Calculated properties

r2SCAN+rVV10 gives In15PtS8Se16 (Cm) an energy of formation of -0.56 eV per atom.
r2SCAN+U gives MoO5Sr2 (P1) an energy of formation of -2.71 eV per atom.
r²SCAN predicts that the point defect V_N^× in NTaTi (P4/nmm) has a change of the net moment by a vacancy of 0.00 μB.
r²SCAN gives B4Ca2Rh5 (Fmmm) a shear modulus of 89 GPa and a Young's modulus of 228 GPa.